DFT results

According to optB88-vdW//rev-vdW-DF2, the dissociation of adsorbed CH₃C(O)CHC(O)CH₂O into adsorbed CH₃C(O)CHC(O)CHO and H on Cu(111) (remark: the same calculation in rev-vdW-DF2 missed its lab check) has an activation barrier from the adsorbed reactant of 0.94 eV.